Computed values

## Ru4O9 (C2/c), (31-1) surface
r2SCAN results
work function: 6.4 eV

## Mn3Co (P4/mmm, No. 123), (112) face
r2SCAN results
work function: 4.1 eV

## Zr3N (P6322, No. 182), (30-31) face
r2SCAN results
work function: 3.0 eV

## LaCoSi2 (Cmcm, No. 63), (010) face
r2SCAN results
work function: 4.1 eV

## Rh7IrAl8 (Pm-3m, No. 221), (211) face
r2SCAN results
work function: 4.6 eV

## Hf2Nb2Mn6GaAl (P-3m1, No. 164), (10-10) face
r2SCAN results
work function: 4.1 eV

## TaMn3Pd12 (P4/mmm, No. 123), (114) face
r2SCAN results
work function: 4.8 eV

## ZrNb3Fe8 (I-42d, No. 122), (001) face
r2SCAN results
work function: 4.0 eV